Calculated properties

According to HSE06, the Ag_Zn-Li_i associate in wurtzite ZnO (charge +1, spin 1/2, about Cs symmetry, nucleus: Ag with 4 O at 2.03 to 2.38 Å and 1 Li at 2.60 Å, part of the defect and with the most spin) (remark: transition-metal guests' couplings missed their lab check; the orbital term is left out, and may be large) has a principal ¹⁰⁷Ag hyperfine coupling constant of smallest magnitude of -30.7 MHz, a ¹⁰⁷Ag HFC tensor eigenvalue with the second-largest absolute value of -43.4 MHz, a largest-magnitude principal value of the ¹⁰⁷Ag hyperfine tensor of -122 MHz and a core-polarization part of the isotropic ¹⁰⁷Ag hyperfine coupling of 13.9 MHz.